Simulation summary

Crystal & Symmetry & Method & Remark & Highest-frequency Γ mode without LO–TO splitting [cm^-1] \\
\hline
LaFe$_{2}$Si$_{2}$ & #139 & CHGNet 0.3.0 (machine-learned potential) & without LO-TO splitting & 295 \\